Calculated properties

r2SCAN meta-GGA gives a CrV(211) slab (space group Pm-3m) a surface energy of 2.82 J/m2.

r²SCAN+rVV10 gives a Bi2GaTe(211) slab (space group P4/mmm) (remark: perhaps lowered by a distortion) a surface energy of 0.31 J/m2.

Experiment gives Ti (P63/mmc) a mean surface energy of 1.7 J/m². r²SCAN+rVV10 predicts that a hexagonal close-packed titanium(10-13) slab has a surface energy of 2.41 J/m2.

r2SCAN meta-GGA predicts that a (001)-oriented surface of manganese selenite (MnSeO3) (space group Pnma) has a surface energy of 0.27 J/m2.

r2SCAN meta-GGA gives a Zn16AuHo2(0001) slab (space group R3m) a surface energy of 1.15 J/m2.

r2SCAN meta-GGA predicts that a Ru3Co(10-11) slab (space group P6_3/mmc) has a surface energy of 2.97 J/m2.

r2SCAN meta-GGA predicts that a MnTiSi2(110) slab (space group Pbam) has a surface energy of 1.85 J/m2.

r²SCAN+rVV10 predicts that a MgBi2Ba3O9(11-22) slab (space group P6_3/mmc) has a surface energy of 1.20 J/m2.

r2SCAN meta-GGA gives a SnGa5La3O14(10-12) slab (space group P321) a surface energy of 1.44 J/m2.

r2SCAN meta-GGA predicts that an In2CaP2(10-10) slab (space group P6_3/mmc) has a surface energy of 0.75 J/m2.

r2SCAN meta-GGA predicts that a Hf3CSb(150) slab (space group Cmcm) has a surface energy of 1.64 J/m2.

r2SCAN meta-GGA gives a PbCa15Ge16O48(010) slab (space group Cm) a surface energy of 1.25 J/m2.

r2SCAN meta-GGA predicts that a V2CP MAX phase(10-10) slab has a surface energy of 1.85 J/m2.

r2SCAN meta-GGA predicts that a SnGa26N27(100) slab (space group Fm-3m) has a surface energy of 0.58 J/m2.

DFT (PBEsol) predicts that a (103)-oriented surface of niobium phosphide (NbP) (space group I4_1md) has a surface energy of 2.47 J/m2.

r2SCAN meta-GGA gives a Zr9O2N4(001) slab (space group C2/m) a surface energy of 1.90 J/m2.

r2SCAN meta-GGA predicts that a Ti6CN(11-23) slab (space group P-31c) has a surface energy of 2.34 J/m2.

r²SCAN+rVV10 gives a Pb2Tl2Te3(221) slab (space group C2/c) a surface energy of 0.34 J/m2.

r²SCAN+rVV10 gives a RhNiMg4(10-12) slab (space group P6_222) (no spin) a surface energy of 1.39 J/m2.

r2SCAN meta-GGA gives a Ba7SrO16(114) slab (space group I-42m) a surface energy of 0.64 J/m2.

r2SCAN meta-GGA gives a CrV6Si(100) slab (space group Pm-3) a surface energy of 2.60 J/m2.

r²SCAN+rVV10 gives a GaMg2SbN4(110) slab (space group Pmn2_1) a surface energy of 1.61 J/m2.

r2SCAN meta-GGA predicts that the (-111) surface of La17TmSc6O36 (space group P1) (remark: may be polar) has a surface energy of 1.14 J/m2.

r2SCAN meta-GGA predicts that the (11-23) surface of Sm2Rh3Zn (space group R-3m) has a surface energy of 1.54 J/m2.